Computed values

Q: What does HSE06 give for Ti<sub>5</sub>NbRu<sub>6</sub>(001) (Immm) (13.0 Å film) (remark: doubtful: it includes the strain energy of another functional's geometry)?
A: The surface energy is 2.83 J/m2.

Task: estimate the SCAN+rVV10 result for wolframite-type GaTaO<sub>4</sub>(001) (7.4 Å film) (remark: doubtful: it includes the strain energy of another functional's geometry).
Answer: surface energy 1.83 J/m2

Task: estimate the HSE06 result for Sr<sub>2</sub>Ca<sub>2</sub>SbBiO(100) (I4mm) (9.5 Å film) (remark: doubtful: it includes the strain energy of another functional's geometry).
Answer: surface energy 0.87 J/m2

Task: estimate the PBEsol result for Th<sub>2</sub>N<sub>2</sub>S(11-20) (P-3m1) (15.9 Å film).
Answer: surface energy 1.33 J/m2

Q: What does r2SCAN+SOC give for Y<sub>2</sub>Cu<sub>2</sub>Ga(010) (C2/c) (10.8 Å film) (remark: doubtful: it includes the strain energy of another functional's geometry)?
A: The surface energy is 1.35 J/m2.

Q: What does HSE06 give for SrAuZn<sub>2</sub>Sn(100) (I4mm) (6.7 Å film) (remark: doubtful: it includes the strain energy of another functional's geometry)?
A: The surface energy is 0.81 J/m2.

Task: estimate the HSE06 result for Mn<sub>2</sub>Pt<sub>5</sub>Zn(100) (Pbam) (8.1 Å film) (remark: doubtful: it includes the strain energy of another functional's geometry).
Answer: surface energy 2.03 J/m2

Task: estimate the mBEEF result for TaPt<sub>2</sub>(001) (Pnma) (12.8 Å film) (remark: doubtful: it includes the strain energy of another functional's geometry).
Answer: surface energy 2.08 J/m2

Q: What does HSE06 give for MgTi<sub>2</sub>Pt<sub>2</sub>(100) (P4/mbm) (7.5 Å film) (remark: doubtful: it includes the strain energy of another functional's geometry)?
A: The surface energy is 2.27 J/m2.

Q: What does r2SCAN+rVV10 give for the (010) surface of BaPd2Al5 (Immm) (11.0 Å film)?
A: The surface energy is 1.35 J/m2.

Q: What does PBEsol give for Rh<sub>4</sub>Al(110) (I4/m) (16.9 Å film)?
A: The surface energy is 2.87 J/m2.

Task: estimate the PET-OMat-S (machine-learned potential) result for the (101) surface of ScNi2Cu4 (I4/mmm) (7.4 Å film).
Answer: surface energy 1.75 J/m2

Q: What does HSEsol give for the (0001) surface of D019 Co3Pt (P63/mmc) (4.1 Å film) (remark: doubtful: it includes the strain energy of another functional's geometry)?
A: The surface energy is 1.86 J/m2.

Q: What does r2SCAN+SOC give for the (001) surface of CaIn3Bi2 (C2/c) (13.2 Å film) (remark: doubtful: it includes the strain energy of another functional's geometry)?
A: The surface energy is 0.40 J/m2.

Q: What does r2SCAN+SOC give for WRh<sub>5</sub>(010) (Amm2) (8.2 Å film)?
A: The surface energy is 2.87 J/m2.

Task: estimate the r²SCAN result for the (110) surface of Pd5Ag3 (Fmmm) (9.1 Å film).
Answer: surface energy 1.27 J/m2

Task: estimate the HISS result for Ba<sub>3</sub>LaO<sub>4</sub>(010) (C2/m) (9.4 Å film) (remark: doubtful: it includes the strain energy of another functional's geometry).
Answer: surface energy 0.80 J/m2

Task: estimate the vdW-DF-cx result for MoPt<sub>5</sub>Cu<sub>4</sub>(110) (P4/mmm) (3.9 Å film) (remark: doubtful: it includes the strain energy of another functional's geometry).
Answer: surface energy 2.60 J/m2

Q: What does HSE03 give for LaY<sub>2</sub>RhPd<sub>2</sub>Sn<sub>3</sub>(010) (Amm2) (6.5 Å film) (remark: doubtful: it includes the strain energy of another functional's geometry)?
A: The surface energy is 1.27 J/m2.

Q: What does PBEsol give for In<sub>2</sub>TiF<sub>6</sub>(010) (C2/m) (7.5 Å film)?
A: The surface energy is 0.11 J/m2.

Task: estimate the PET-OMat-S (machine-learned potential) result for La<sub>4</sub>InGa<sub>2</sub>(10-11) (R-3m) (13.4 Å film).
Answer: surface energy 0.76 J/m2

Task: estimate the r²SCAN result for ordered In<sub>0.4</sub>Ga<sub>0.6</sub>As<sub>0.4</sub>Sb<sub>0.6</sub>(100) (Imm2) (4.3 Å film).
Answer: surface energy 0.44 J/m2

Task: estimate the MACE-MPA-0 (machine-learned potential) result for YCr<sub>6</sub>Ge<sub>6</sub>(10-11) (P6/mmm) (11.6 Å film).
Answer: surface energy 1.46 J/m2

Q: What does PBEsol give for Eu<sub>2</sub>H<sub>3</sub>Br(11-20) (P-3m1) (5.9 Å film)?
A: The surface energy is 0.66 J/m2.